Calculated properties

a Ge dangling bond with three O back-bonds plus an added H atom near the interface between GeO2 and Ge(111) (5.9 Å into the a-GeO2 from interface 2) was studied in r²SCAN (remark: one site in one model; shallow levels aren't counted; a lower structure may be missing), where its stable charge state throughout the Ge band gap equals 0.00 e.